Formula & Space group & Theory & Atomic volume [Å³/atom] \\
\hline
Br$_8$Ca$_2$PbSr & P2/m & r2SCAN+rVV10 & 34.3 \\
Pd$_8$Si$_2$Sn & C2/m & r²SCAN & 15.2 \\
YZrZn6 & P-6m2 & r²SCAN & 17.0 \\
Cr$_2$PtRh$_9$ & P$\bar{1}$ & r²SCAN & 13.8 \\